DFT results

According to scalar-relativistic LDA, a pair of neutral Mn and Hf atoms in vacuum (lowest electronic state found, spin-unrestricted) (remark: unlike r2SCAN's) has a difference between the numbers of majority- and minority-spin electrons at 0.4 Å of 1 and a difference between the numbers of majority- and minority-spin electrons at 2 Å of 1. At the scalar-relativistic r²SCAN level, a pair of neutral I and Lu atoms in vacuum (lowest electronic state found, spin-unrestricted) (remark: spin-contaminated, so the true ground state's may differ) shows a difference between the numbers of majority- and minority-spin electrons at 0.4 Å of 0.00, a difference between the numbers of majority- and minority-spin electrons at 1.2 Å of 0.00, a difference between the numbers of majority- and minority-spin electrons at 1.3 Å of 0.00 and a difference between the numbers of majority- and minority-spin electrons at 1.4 Å of 2. At the scalar-relativistic ωB97M-V level, a pair of neutral P and Nb atoms in vacuum (lowest electronic state found, spin-unrestricted) (remark: unlike r2SCAN's) shows a difference between the numbers of majority- and minority-spin electrons at 1.3 Å of 2 and a difference between the numbers of majority- and minority-spin electrons at 1.4 Å of 2. At the scalar-relativistic r²SCAN level, a pair of neutral Ca and Y atoms in vacuum (lowest electronic state found, spin-unrestricted) shows a difference between the numbers of majority- and minority-spin electrons at 0.6 Å of 3, a difference between the numbers of majority- and minority-spin electrons at 0.7 Å of 3, a difference between the numbers of majority- and minority-spin electrons at 0.8 Å of 3, a difference between the numbers of majority- and minority-spin electrons at 0.9 Å of 3, a difference between the numbers of majority- and minority-spin electrons at 1 Å of 3 and a difference between the numbers of majority- and minority-spin electrons at 1.1 Å of 5. At the scalar-relativistic CCSD(T) level, a pair of neutral Mo and Ag atoms in vacuum (lowest electronic state found, spin-unrestricted) (remark: unlike r2SCAN's) shows a difference between the numbers of majority- and minority-spin electrons at 0.7 Å of 5, a difference between the numbers of majority- and minority-spin electrons at 1.2 Å of 1, a difference between the numbers of majority- and minority-spin electrons at 1.3 Å of 1 and a difference between the numbers of majority- and minority-spin electrons at 1.4 Å of 1. At the scalar-relativistic CCSD(T) level, a pair of neutral As and Lu atoms in vacuum (lowest electronic state found, spin-unrestricted) (remark: unlike r2SCAN's) shows a difference between the numbers of majority- and minority-spin electrons at 1.2 Å of 0.00. At the scalar-relativistic CCSD(T) level, a pair of neutral Ti and Cr atoms in vacuum (lowest electronic state found, spin-unrestricted) (remark: unlike r2SCAN's) shows a difference between the numbers of majority- and minority-spin electrons at 1.3 Å of 0.00. According to scalar-relativistic CCSD(T), a pair of neutral La and W atoms in vacuum (lowest electronic state found, spin-unrestricted) (remark: unlike r2SCAN's) has a difference between the numbers of majority- and minority-spin electrons at 2 Å of 3. According to scalar-relativistic r²SCAN, a pair of neutral Ir and Pb atoms in vacuum (lowest electronic state found, spin-unrestricted) has a difference between the numbers of majority- and minority-spin electrons at 1.1 Å of 1, a difference between the numbers of majority- and minority-spin electrons at 1.2 Å of 1, a difference between the numbers of majority- and minority-spin electrons at 1.3 Å of 1, a difference between the numbers of majority- and minority-spin electrons at 1.4 Å of 1, a difference between the numbers of majority- and minority-spin electrons at 1.5 Å of 1 and a difference between the numbers of majority- and minority-spin electrons at 1.6 Å of 1. At the scalar-relativistic MP2 level, a pair of neutral C and Lu atoms in vacuum (lowest electronic state found, spin-unrestricted) (remark: unlike r2SCAN's) shows a difference between the numbers of majority- and minority-spin electrons at 0.25 Å of 3. At the scalar-relativistic r²SCAN level, an isolated pair of neutral Mg and Ti atoms (lowest electronic state found, spin-unrestricted) shows a difference between the numbers of majority- and minority-spin electrons at 0.45 Å of 0.00, a difference between the numbers of majority- and minority-spin electrons at 0.5 Å of 0.00, a difference between the numbers of majority- and minority-spin electrons at 0.6 Å of 0.00, a difference between the numbers of majority- and minority-spin electrons at 0.7 Å of 0.00, a difference between the numbers of majority- and minority-spin electrons at 0.8 Å of 0.00 and a difference between the numbers of majority- and minority-spin electrons at 0.9 Å of 4. At the scalar-relativistic r²SCAN level, a pair of neutral K and Zn atoms in vacuum (lowest electronic state found, spin-unrestricted) shows a difference between the numbers of majority- and minority-spin electrons at 1.1 Å of 1, a difference between the numbers of majority- and minority-spin electrons at 1.2 Å of 1, a difference between the numbers of majority- and minority-spin electrons at 1.3 Å of 1, a difference between the numbers of majority- and minority-spin electrons at 1.4 Å of 1, a difference between the numbers of majority- and minority-spin electrons at 1.5 Å of 1 and a difference between the numbers of majority- and minority-spin electrons at 1.6 Å of 1.